| crystal | symmetry | case | method | remark | result |
|---|---|---|---|---|---|
| CH$_{2}$OH coadsorbed with EtCp on Ir(111) (EtCp preadsorbed at 1.9 nm⁻²) | - | surface cell area 1.61 nm² | r2SCAN+rVV10//rev-vdW-DF2 | the same calculation in rev-vdW-DF2 missed its lab check on clean surfaces | ΔE$_{form}$ with CH$_{4}$, H$_{2}$O and H$_{2}$ gases as the energy reference 0.92 eV |
| cubic boron monoarsenide | - | silicon interstitial (Si$_{\mathrm{i}}$), in the most stable geometry along its diffusion pathway | r²SCAN | a rival form or path lies close; not checked against measurements | defect relaxation volume for q = 0 28.0 Å³ |
| wurtzite aluminium nitride | - | nickel atom occupying an aluminum lattice site (Ni$_{\mathrm{Al}}$), charge state -1, 2 unpaired electrons, free-carrier scattering neglected, defect concentration 1 × 10²⁰ cm⁻³, directionally averaged | r2SCAN + T-matrix and Boltzmann transport | this method missed its lab check on dopants that give free carriers; the defect's scattering is probably a little low; leaves out scattering by the defect's spin or reorientation | lattice thermal conductivity κ$_{L}$ at 300 K including only the force-constant perturbation of the defect 159 W/m·K |
| amorphous indium zinc oxide with an atomic In:Zn ratio of 1:2 | - | O atom (bonded to 1 In and 2 Zn; 3.73 Å from the defect) at an O vacancy holding one H (charge +1; as H on metal; the missing O was bonded to 5 Zn; nearest metals Zn at 1.9 Å, Zn at 2.0 Å, Zn at 2.1 Å, Zn at 2.4 Å and Zn at 2.5 Å) | r²SCAN | such values missed their lab check; a learned potential made the glass | oxygen-17 quadrupolar coupling C_Q 4.23 MHz; η$_{Q}$ 0.75 |
| amorphous indium gallium oxide with an atomic In:Ga ratio of 3:1 | - | In atom (bonded to 5 O and 1 H; to 5 O without the defect; 2.25 Å from the defect) at interstitial H (charge -1; as H on metal; nearest metals Ga at 1.7 Å, In at 2.3 Å, Ga at 2.9 Å, Ga at 3.2 Å and In at 3.3 Å) | HSE06 on r2SCAN geometries | such values missed their lab check, which had only other elements; a learned potential made the glass; usually not the lowest form at this charge | ¹¹⁵In NQCC (C_Q) -129 MHz |
| hydroxylated (0001) slab of wurtzite ZnO (bridging OH: 5.6 nm⁻²) | - | surface Zn atom (bonded to 3 O, and to Br of the adsorbate; 1.1 Å below the adsorbate-free surface's top heavy atom; one of 2 alike) beside the adsorbed product of the step O-H* + SnBr4 → O-SnBr3* + HBr, adsorption density 0.92 nm⁻² | HSE06 ΔSCF on r2SCAN+rVV10 geometries | its lab check passed, but had no case like this; the slab has an unscreened polarization field; the slab's own field lowers the top's lines by roughly 0.2 eV against the substrate's; the product may have lower forms | ΔBE(Zn 2p3/2) vs. the substrate peak 0.51 eV |
| α-Al2O3 | R-3c | Ca on Al's site next to N on O's site, charge +1, spin 1/2, about C1 symmetry, nucleus: O with 3 Al at 1.85 to 2.13 Å, 2.18 Å from the atom with the most spin | HSE | this charge is never the stable one | ¹⁷O hyperfine coupling (A$_{xx}$ + A$_{yy}$ + A$_{zz}$)/3 -97.3 MHz; ¹⁷O anisotropic HFCC A$_{aniso}$ (A∥ = A$_{iso}$ + 2A_aniso) -42.3 MHz; ¹⁷O quadrupole coupling constant 3.57 MHz; quadrupolar asymmetry parameter η$_{Q}$ 0.73; N↑ − N↓ in the atom's Voronoi cell 0.251 electrons; net s-electron spin within the atom's projector augmented-wave sphere 0.013 electrons |
| Al(N(CH$_{3}$)$_{2}$)2 → Al(N(CH$_{3}$)$_{2}$) + N(CH$_{3}$)$_{2}$ (all species adsorbed, RuAl(110), Al/Ru termination) | - | - | harmonic transition-state theory on rev-vdW-DF2 | this method missed its lab check on barriers | log₁₀ of the forward rate constant k$_{f}$ (s⁻¹) at 200 °C 8.0; log₁₀ of the forward rate constant k$_{f}$ (s⁻¹) at 300 °C 9.1; log₁₀ of the forward rate constant k$_{f}$ (s⁻¹) at 400 °C 9.9; log10 k$_{b}$ (s⁻¹ per site, unit coverages) at 300 °C 9.8 |
| H at the Σ3 (111)[1-10] symmetric tilt grain boundary (coherent twin) in fcc Al | - | interstitial, 1.21 solute atoms per nm² | PBEsol + Landauer transport | the same calculation in r2SCAN missed its lab check on pure metals' clean boundaries; the solute hardly binds there; the solute's site lies off the boundary plane; may not be converged; the boundary changed form in its last relaxation | impurity-induced excess boundary resistance (resistance × area) 0.028 fΩ m²; RA product 0.160 fΩ m²; mean electron reflection probability 19.1 %; specific Landauer conductance (per unit area) 1.191 ×10¹⁵ S/m² |
| amorphous In-Ga-Zn oxide (In:Ga:Zn = 5:1:3) | - | Ga atom (bonded to 4 O; 3.62 Å from the defect) at an O vacancy (charge +2; the missing O was bonded to 2 In and 2 Zn; nearest metals In at 2.3 Å, In at 2.5 Å, Zn at 2.5 Å, Zn at 2.7 Å and Zn at 2.8 Å) | LAK on r2SCAN geometries | such values missed their lab check; a learned potential made the glass; includes a lasting rearrangement of the glass; the sign means little, as η is near 1 | ⁷¹Ga QCC (C_Q) 20.5 MHz |
| 2×1-reconstructed clean Si(001) surface at −3.0% biaxial in-plane strain | - | neutral In atom on Si's site, 2.22 nm² surface cell | RPBE//r2SCAN+rVV10 | r2SCAN+rVV10 missed its lab check; includes a rearrangement of the surface; may include the trapping of the dopant's carrier | E$_{seg}$, 9th → 4th layer, under a dimer row (negative if favorable) -0.27 eV |
| amorphous 2:1:1 indium-gallium-zinc oxide | - | O atom (neighbours In at 2.04 Å (which has 6 O), Zn at 2.09 Å (5 O), In at 2.23 Å (6 O), In at 2.26 Å (7 O)), quenched, defect-free, sample ID 8, 1 eV broadening applied, energy calibrant: measured ZnO peak | r2SCAN with a full core hole | not checked against measurements; a learned potential made the glass | O K-edge XANES peak height (absolute cross section, peak 1 of 5) 0.90 Mb; O K-edge XAS intensity at the top of peak 2 of 5 (as a cross section) 0.60 Mb; O K-edge XAS peak height (absolute cross section, 3rd of 5 peaks) 0.71 Mb; O K-edge absorption cross section at the 4th of 5 peaks 0.72 Mb; O K-edge absorption cross section at the 5th of 5 peaks 0.39 Mb |
| Si$_{2}$Cl$_{6}$/NbSi$_{2}$(10-12) (Si termination, CH$_{3}$ precoverage 6.5 nm⁻²) | - | surface cell area 1.53 nm² | RPBE//rev-vdW-DF2 | the same calculation in rev-vdW-DF2 missed its lab check on clean surfaces; the surface itself rearranges; may include a further rebuilding of the surface | energy of adsorption (negative = exothermic) 0.36 eV; adsorption energy penalty vs. the clean surface (positive = weaker binding) -0.07 eV |
| 4H-carborundum | - | calcium atom occupying a silicon lattice site (Ca$_{\mathrm{Si}}$), 4H polytype, charge state 0, S = 1, at the quasi-cubic Si site, approximately Cs symmetry | DD-PBE0 on HSE06 geometries | - | sum of C atomic spin populations 1.79 electrons; sum of Ca atomic spin populations 0.14 electrons; sum of Si atomic spin populations 0.07 electrons |
| rutile germanium(IV) oxide | - | germanium vacancy (V$_{\mathrm{Ge}}$), μ$_{tot}$(q = -3) = 1 μB, μ$_{tot}$(q = -4) = 0 μB | HSE | - | transition level ε(−3/−4) measured from the VBM 2.03 eV; transition level ε(−3/−4) measured down from the CBM 1.74 eV |
| monoclinic HfO$_{2}$(001) after amination, with bridge-bonded NH$_{2}$ at 3.8 nm⁻² and bridge-bonded OH at 3.8 nm⁻² | - | C atom (bonded to O and 2 C; one of 2 alike) of intact adsorbed acetylacetone (enol), adsorption density 0.95 nm⁻² | r2SCAN ΔSCF on r2SCAN+rVV10 geometries | not checked against measurements; the surface is metastable, as it has a lower form; at best metastable, as a reacted form is lower; less sure, as electrons probably drifted into a level that the hole pulls down | C 1s core-level shift (CLS) vs. C bonded to O and 2 C in gas-phase Hacac (C–O 1.25 Å, C–C 1.43–1.50 Å) -0.56 eV; final-state (screening) part of the C 1s shift (relative to C bonded to O and 2 C in gaseous Hacac, C-O 1.25 Å, C-C 1.43 to 1.50 Å) -1.46 eV |
| Al(NH$_{2}$)$_{2}$(NH$_{3}$)-NHAl(NH$_{2}$)$_{2}$(NH$_{3}$) in water | - | reactant, before attack at the bond written as a dash | ωB97M-V/SMD//B3LYP-D4 | - | Al(central)–N(leaving) Wiberg index 0.46; IAO charge on the central Al atom 1.43 e; IAO atomic charge on the departing N atom -1.05 e; HOMO energy -8.547 eV; lowest virtual orbital energy ε$_{L}$ (possibly a diffuse state) 0.521 eV |
| Si | Fd-3m | Cu on Si's site at the 30° Shockley partial, Burgers vector 1/6⟨112⟩, line along ⟨110⟩, glide plane (111), core structure: glide set, with its core atoms paired along the line, one defect per 15.4 Å of line | dielectric-dependent r2SCAN hybrid on r2SCAN geometries | the same calculation in r2SCAN missed its lab check | E$_{b}$ to the dislocation (q = -1, E$_{b}$ > 0 attractive) 1.40 eV |
| reaction W((CH3)3CN)2(N(CH3)2)2(g) + CH3OH(g) → W(s) + HN(CH3)2(g) + CH3NCH2(g) + 2 CH3CN(g) + CO(g) + 4 CH4(g) | - | - | r2SCAN+rVV10//rev-vdW-DF2 | this method missed its lab check, putting depositions too far uphill | ΔE$_{rxn}$ (electronic) 3.46 eV; Gibbs free energy of reaction at 200 °C and 1 bar partial pressure of each gas -2.17 eV; Gibbs free energy of reaction at 300 °C and 1 bar partial pressure of each gas -3.22 eV; Gibbs free energy of reaction at 400 °C and 1 bar partial pressure of each gas -4.25 eV |
| Ga-doped antipolar orthorhombic Pbca Hf$_{0.5}$Zr$_{0.5}$O$_{2}$ with 12.5% Ga on the cation sites and 3.12% charge-compensating O vacancies on the O sites | - | on a (111) polar-phase template at 0% epitaxial strain, in its own energetically favored orientation, one Hf$_{14}$Zr$_{14}$Ga$_{4}$O$_{62}$ quasirandom configuration | r2SCAN+rVV10 | - | cell volume per cation 33.02 Å³; mean biaxial stress (tension positive) 2.6 GPa |
| amorphous 1:1:2 indium-gallium-zinc oxide | - | Ga atom (neighbours O at 1.86, 1.93, 2.01 and 2.02 Å; H at 1.64 Å; nearest metal Zn at 3.11 Å; 1.64 Å from the defect) at interstitial H (charge -1; as H on metal; nearest metals Ga at 1.6 Å, In at 2.2 Å, Zn at 2.6 Å, Zn at 2.7 Å and Ga at 3.6 Å) | r2SCAN ΔSCF | not checked against measurements; a learned potential made the glass; usually not the lowest form at this charge; includes a lasting rearrangement of the glass; without the cell's charged background, about 0.2 eV higher per unit of positive charge | XPS chemical shift ΔE$_{b}$ of the Ga 2p level relative to its mean in the defect-free film -0.20 eV |
| pristine InAs (110) facet | - | Cl atom (bonded to In of the surface) of the adsorbed product of the step MoO2Cl2 → MoO2Cl* + Cl*, adsorption density 0.64 nm⁻² | r2SCAN+rVV10 | the product may have lower forms | interatomic distance of the Cl-In bond (adsorbate to substrate) 2.38 angstrom; height h above the top non-H atom of the adsorbate-free slab 1.6 angstrom |
| near-interface V_O in a ZrO$_{2}$/SiO$_{2}$/Si(001) heterostructure | - | 3.7 Å from the second SiO$_{2}$/ZrO$_{2}$ interface, numbered 3, into amorphous ZrO$_{2}$, 3 Zr bonded | TASK | one site in one model; a metastable level in HSE06; the same calculation in HSE06 missed its lab check | E$_{t}$ − E$_{v}$ (+1/0), Si 0.43 eV |
| amorphous Si$_{40}$O$_{70}$ cell representing SiOₓ at x = 1.75 | - | reaction Si-Si + H2 → Si-H + H-Si of one molecule with one Si-Si bond, on average for 2 bonds taken as representative | PBE0-D3(BJ) on r2SCAN+rVV10 geometries | barely checked against measurements; the glass is a bond-switching model; probably about 0.2 eV too low, to judge by coupled cluster on molecules; many such bonds gave no path | transition-state energy relative to the gas-phase molecule and pristine glass 2.52 eV; energy barrier relative to the most stable pre-reaction complex at the bond 2.64 eV |
| amorphous 1:3:2 indium-gallium-zinc oxide | - | O atom (bonded to 1 Ga and 3 Zn; 2.91 Å from the defect) at an O vacancy holding two H (charge 0; as two H on metals; the missing O was bonded to 1 Ga and 3 Zn; nearest metals Zn at 1.7 Å, Zn at 2.0 Å, Ga at 2.3 Å, Zn at 2.9 Å and Ga at 3.2 Å) | r²SCAN | such values missed their lab check; a learned potential made the glass; the sign means little, as η is near 1 | oxygen-17 quadrupolar coupling C_Q 2.79 MHz; η$_{Q}$ 0.97 |
| the reaction TiCpCl3* → Ti(cyclo[CCHCHCHCH])Cl3* + H* on Si-terminated C54-TiSi2(111) precovered with 5.1 I per nm² | - | 1.36 nm² cell | rev-vdW-DF2 | the barrier may be too high, as the path starts above the reactants' lowest state; the surface itself rearranges; the layer rearranges into a higher form than its reference, and a lower one may exist | d(C–H) at the transition state for the bond being cleaved 1.28 angstrom; ν$_{imag}$ of the transition state (magnitude, slab frozen) 182 cm⁻¹; q$_{ads}$(TS), net Bader charge -0.81 e; zero-point energy correction to the forward activation energy -0.19 eV |
| (La, Cl)-codoped Pbcn Hf$_{0.5}$Zr$_{0.5}$O$_{2}$ with 6.25% of the cations replaced by La and 3.12% of the anions by Cl | - | fully relaxed, single Hf$_{15}$Zr$_{15}$La$_{2}$O$_{62}$Cl$_{2}$ SQS | HSE06 on r2SCAN+rVV10 geometries | not checked against measurements | energy of the highest filled state with respect to the polar Pca2_1 phase's, with the anions as the alignment reference -0.23 eV; conduction-band-minimum shift from the polar Pca21 phase's value, anion-aligned 0.15 eV |
| interstitial C atom close to the interface between SiO$_{2}$ and 4H-SiC(1-100) | - | 0.6 Å deep in a-SiO$_{2}$ from interface 2, 1 O + 1 Si bonded in charge state +2, 3 Si bonded in charge state -2 | TASK | one site in one model; one charge is only metastable; includes a wider rearrangement of the stack; the same calculation in HSE06 missed its lab check | trap energy E$_{T}$ − E$_{V}$ for the 0/-1 transition, with E$_{V}$ of 4H-SiC 3.13 eV |
| zinc-blende ZnSe | - | lithium–aluminum complex (Li$_{\mathrm{Zn}}$–Al$_{\mathrm{Zn}}$), charge 0, atom: Li with 4 Se at 2.46 to 2.51 Å, part of the defect | PBEsol ΔSCF on r2SCAN geometries | such values missed their lab check, which had only other elements | ΔE$_{B}$(Li 1s) relative to Li_Zn (q = -1) 0.40 eV |
| cristobalite-like GeSe2 | I-42d | Pt on Ge's site | HSE | a charge may not be stable; a further charge may be stable | lowest stable charge state -4 e |
| reaction Ni(tmeda)Cl* → Ni(tmeda)* + Cl* on Si-terminated NiSi2(111) | - | tmeda: tetramethylethylenediamine | harmonic transition-state theory on rev-vdW-DF2 | this method missed its lab check on barriers | log₁₀ of the forward rate constant k$_{f}$ (s⁻¹) at 200 °C 10.2; log₁₀ of the forward rate constant k$_{f}$ (s⁻¹) at 300 °C 10.7; log₁₀ of the forward rate constant k$_{f}$ (s⁻¹) at 400 °C 11.0; log10 k$_{b}$ (s⁻¹ per site, unit coverages) at 300 °C 6.2 |
| hydroxylated (101) face of α-cristobalite SiO$_{2}$ with 4.9 OH nm⁻² present as single silanols | - | band of the bend of OH bonded to Hf and Si (the lower in wavenumber of 2 such; one mode per cell) at the reacting site before the step Hf-O-H* + AlMe3 → Hf-O-AlMe2* + CH4 (earlier: HfCl4 binds at O-H and loses Cl as HCl, then H2O replaces the grafted group's Cl with OH, releasing HCl (three times)), cell area 1.6 nm² | r2SCAN+rVV10 | less sure, as it couples to atoms that were held | portion of the band attributable to the stated motion 62 % |